First-principles data

According to vdW-DF3-opt2, the Ni-Pt-Pd-Bi compound NiPtPd<sub>8</sub>Bi<sub>2</sub> (C2/m, monoclinic) has a DOS within ~0.4 eV of E<sub>F</sub> of 0.898 states/eV per atom.
According to AM05, MgMn4Sn (F-43m) has a DOS within ~0.4 eV of E<sub>F</sub> of 1.409 states/eV per atom.
At the r²SCAN level, LaMn<sub>2</sub>Ge<sub>2</sub>N (Cmmm, orthorhombic) (+2% biaxial strain in the (001) plane) shows a DOS within ~0.4 eV of E<sub>F</sub> of 0.508 states/eV per atom, a highest Gamma-point phonon wavenumber of the calculated cell of 340.1 1/cm, a maximum site-projected spin moment of 3.251 μB, a strain energy of 7.774 meV/atom and an average in-plane stress (σ<sub>xx</sub> + σ<sub>yy</sub>)/2 (tensile > 0) of 3.615 GPa.
At the r²SCAN+SOC level, the Lu-Al compound LuAl (Pm-3m, cubic) shows a DOS within ~0.4 eV of E<sub>F</sub> of 0.406 states/eV per atom.
According to GGA-PBEsol, YZrCd2 (P4/mmm) has a DOS within ~0.4 eV of E<sub>F</sub> of 0.933 states/eV per atom and a highest Gamma-point phonon wavenumber of the calculated cell of 179.2 1/cm.
According to GGA-PBEsol, the Ta-Nb-Au-In compound TaNb<sub>2</sub>Au<sub>6</sub>In<sub>3</sub> (Cmmm, orthorhombic) has a DOS within ~0.4 eV of E<sub>F</sub> of 0.449 states/eV per atom.
At the r²SCAN level, gallium bismuth antimonide (Ga<sub>4</sub>BiSb<sub>3</sub>) (P-43m, cubic) shows a DOS within ~0.4 eV of E<sub>F</sub> of 0.037 states/eV per atom, a Hill-averaged shear modulus G<sub>H</sub> of 31.81 GPa, a modulus of elasticity (Hill average) of 78.91 GPa, a highest Gamma-point phonon wavenumber of the calculated cell of 216.2 1/cm, a ΔE<sub>mix</sub> vs. F-43m GaSb and F-43m GaBi of 5.401 meV/atom and a ν<sub>H</sub> of 0.240.
At the OFR2 level, MgZr2N (C2/m) shows a DOS within ~0.4 eV of E<sub>F</sub> of 0.577 states/eV per atom.
According to WC, hafnium vanadium germanide (HfVGe) (P4/nmm, tetragonal) has a DOS within ~0.4 eV of E<sub>F</sub> of 0.465 states/eV per atom.
According to r²SCAN, the Ir-Sn-Pb compound Ir<sub>3</sub>Sn<sub>2</sub>Pb (R32, rhombohedral) has a DOS within ~0.4 eV of E<sub>F</sub> of 0.434 states/eV per atom, a highest Gamma-point phonon wavenumber of the calculated cell of 191.4 1/cm and a ΔE<sub>mix</sub> vs. P63/mmc IrSn and P63/mmc IrPb of 2.080 meV/atom.
At the LDA level, the Zr-Sn compound Zr<sub>3</sub>Sn (Pm-3m, cubic) shows a DOS within ~0.4 eV of E<sub>F</sub> of 1.206 states/eV per atom and a highest Gamma-point phonon wavenumber of the calculated cell of 211.7 1/cm.
At the SCAN level, the Ta-Nb-Pd-Al compound TaNb<sub>2</sub>Pd<sub>6</sub>Al<sub>3</sub> (Cmmm, orthorhombic) shows a DOS within ~0.4 eV of E<sub>F</sub> of 0.574 states/eV per atom.